First-principles data

Formula, Symmetry, System, Theory, Remark, Solution energy E_sol of the solute [eV], Dopant solution energy at the solubility limit [eV], Dopant relaxation volume [Å3], Dopant–vacancy binding energy [eV]
Ag9Au17Bi, Imm2, dilute Bi solute, PBEsol, with the Bi on Ag, 0.54, 0.66, 11.3, 0.30